{"compound": "MgHgZn₂Te₄", "space_group": "P3m1, No. 156", "system": "(11-20) facet, 8.8 Å slab", "method": "r²SCAN", "calculated Eg (direct) [eV]": 1.986}
{"compound": "silver metaborate", "space_group": "C2/c, No. 15", "system": "(001) facet, 9.5 Å slab", "method": "HSE12", "calculated Eg (direct) [eV]": 4.033}
{"compound": "CuGaSTe", "space_group": "Cc", "system": "(010) surface, 4.0 Å film", "method": "HSE", "calculated Eg (direct) [eV]": 2.892}
{"compound": "InAl₃P₃As", "space_group": "Cm, No. 8", "system": "(010) facet, 9.9 Å slab", "method": "HSE", "calculated Eg (direct) [eV]": 1.903}